- SnSi3O8 (Immm), (010) in-plane biaxial strain of -1.5%: DFT-PBEsol cell parameter a 5.571 angstrom, lattice parameter b 6.100 angstrom, c 6.158 angstrom, theoretical density 5.252 g/cc, average nearest-neighbor distance 1.788 angstrom, distance from silicon to the closest atom in its first coordination shell 1.758 angstrom
- Cu3Au5 (I4/mmm), -0.8% uniaxial strain along [110]: DFT-PBEsol cell parameter a 5.604 angstrom, c 7.658 angstrom, theoretical density 16.23 g/cc, average nearest-neighbor distance 2.748 angstrom, distance from copper to the closest atom in its first coordination shell 2.748 angstrom, largest Cu–ligand distance in the first coordination shell 2.802 angstrom
- WMo (Cmmm), -0.8% uniaxial strain along [001]: DFT-PBE cell parameter a 3.179 angstrom, lattice parameter b 4.503 angstrom, c 4.446 angstrom, theoretical density 14.60 g/cc, average nearest-neighbor distance 2.733 angstrom, distance from molybdenum to the closest atom in its first coordination shell 2.733 angstrom
- KCoMnAs2 (I-4m2): DFT-PBEsol cell parameter a 3.775 angstrom, c 13.60 angstrom, theoretical density 5.189 g/cc, average nearest-neighbor distance 2.534 angstrom
- Hg2MgSTe2 (Imm2), +2% uniaxial strain along [100]: DFT-PBEsol cell parameter a 4.556 angstrom, lattice parameter b 4.472 angstrom, c 18.00 angstrom, theoretical density 6.453 g/cc, average nearest-neighbor distance 2.666 angstrom, distance from mercury to the closest atom in its first coordination shell 2.624 angstrom
- Sr4ScNbSe8 (C2/m): DFT-PBE cell parameter a 16.49 angstrom, lattice parameter b 5.104 angstrom, c 10.22 angstrom, theoretical density 4.542 g/cc, average nearest-neighbor distance 2.735 angstrom, lattice parameter β (conventional cell) 107.8 °
- Cu2CdSnO4 (P-3m1): DFT-PBEsol cell parameter a 3.407 angstrom, c 11.45 angstrom, theoretical density 6.092 g/cc, average nearest-neighbor distance 1.894 angstrom, distance from copper to the closest atom in its first coordination shell 1.747 angstrom, largest Cu–ligand distance in the first coordination shell 1.845 angstrom
- Sn4S4Te3Se, sheet: DFT-PBEsol cell parameter a 7.594 angstrom, average nearest-neighbor distance 2.686 angstrom, thickness between the outermost atoms 3.309 angstrom, distance from selenium to the closest atom in its first coordination shell 2.693 angstrom, largest Se–ligand distance in the first coordination shell 2.693 angstrom
- NaAgLi2H8N4 (C2), under uniaxial strain of +1.2% in the [001] direction: DFT-PBEsol cell parameter a 7.790 angstrom, lattice parameter b 10.14 angstrom, c 5.425 angstrom, theoretical density 2.246 g/cc, average nearest-neighbor distance 1.308 angstrom, distance from nitrogen to the closest atom in its first coordination shell 1.031 angstrom
- Ca4ZnO5 (I4/mmm), +1.5% uniaxial strain along [001]: DFT-PBE cell parameter a 3.372 angstrom, c 23.84 angstrom, theoretical density 3.746 g/cc, average nearest-neighbor distance 2.286 angstrom, distance from oxygen to the closest atom in its first coordination shell 2.212 angstrom, largest O–ligand distance in the first coordination shell 2.514 angstrom
- NbO2 (Pbca), (001) in-plane biaxial strain of -2%: DFT-PBE cell parameter a 4.912 angstrom, lattice parameter b 5.210 angstrom, c 10.05 angstrom, theoretical density 6.454 g/cc, average nearest-neighbor distance 2.039 angstrom, distance from oxygen to the closest atom in its first coordination shell 2.011 angstrom [measured: unstrained NbO2 (I41/a): density 5.9 g/cm³ (X-ray)]
- AlP2N3 (C2/m), (001) in-plane biaxial strain of +0.5%: rev-vdW-DF2 cell parameter a 13.73 angstrom, lattice parameter b 3.172 angstrom, c 7.992 angstrom, theoretical density 2.957 g/cc, average nearest-neighbor distance 1.719 angstrom, distance from nitrogen to the closest atom in its first coordination shell 1.660 angstrom
- CuVP2O8 (P21/m): PBE+U cell parameter a 4.921 angstrom, lattice parameter b 5.965 angstrom, c 10.03 angstrom, lattice parameter β (conventional cell) 94.40 °
- K2TaNbO6 (R3m), (11-20) in-plane biaxial strain of -3%: DFT-r2SCAN cell parameter a 5.567 angstrom, c 13.48 angstrom, theoretical density 6.018 g/cc, average nearest-neighbor distance 2.074 angstrom, distance from potassium to the closest atom in its first coordination shell 2.667 angstrom, largest K–ligand distance in the first coordination shell 2.893 angstrom
- GeSi2O6 (C222): DFT-PBEsol cell parameter a 5.143 angstrom, lattice parameter b 9.049 angstrom, c 5.669 angstrom, theoretical density 2.830 g/cc, average nearest-neighbor distance 1.630 angstrom
- Mg4SnGeSi2O12 (P1): DFT-PBEsol cell parameter a 5.459 angstrom, lattice parameter b 6.856 angstrom, c 6.951 angstrom, theoretical density 3.741 g/cc, average nearest-neighbor distance 1.774 angstrom, distance from silicon to the closest atom in its first coordination shell 1.626 angstrom